Formula & Theory & Ideal work of separation (W_sep) [J m⁻²] & Shortest interfacial contact distance [Å] & Interface dipole potential [eV] \\
\hline
SrZrN2 (10-14)/SnSe (010) (Cmcm) junction & r2SCAN+rVV10 & 0.793 & 2.12 & -1.28 \\